## In<sub>6</sub>NPSb<sub>4</sub> (Pmm2), neutral vacancy on the In sublattice (next to 1 N), 24-site supercell
HSE06 results
density of states within about 0.4 eV of the Fermi level: 0.306 states/eV per atom

## NiSe (nickel selenide) (P-3m1)
HSE06 results
density of states within about 0.4 eV of the Fermi level: 0.579 states/eV per atom

## MoVC<sub>2</sub> (P-3m1)
PET-OMat-S (machine-learned potential) results
elastic constant C44: 207.9 GPa
Poisson's ratio (Hill average): 0.248
longitudinal speed of sound in a polycrystal: 8.765 km/s
transverse speed of sound in a polycrystal: 5.072 km/s
elastic Debye temperature: 779.8 K

## BaPt4B4 (I4/m), (001) surface, 5.3 Å film
r²SCAN+SOC results
density of states within about 0.2 eV of the Fermi level: 0.454 states/eV per atom

## SrSiV<sub>2</sub>O<sub>8</sub> (P-3)
r2SCAN results
energy of formation: -2.82 eV per atom

## Au<sub>2</sub>CuSn (R3m), Zn substituting for Au (11-fold site), 3.85% Zn substitution
r2SCAN results
lattice constant a: 4.322 Å
lattice constant c: 13.99 Å
mean distance from the doped site to its 11 nearest neighbours: 2.880 Å
change in volume per atom: -0.303 %

## BaReF<sub>6</sub> (R-3m), Bi substituting for Re, 1 out of 8
PBEsol results
net spin moment of the cell: 20 μB
largest spin moment on one atom: 1.636 μB

## hcp silver (10-11) (P6<sub>3</sub>/mmc), 10.9 Å slab
PBEsol+D3(BJ) results
remark: doubtful: it includes the strain energy of another functional's geometry
surface energy: 1.68 J/m²
lab value: Ag (Fm-3m): mean surface energy = 1.14 J/m² (crystal-vapour)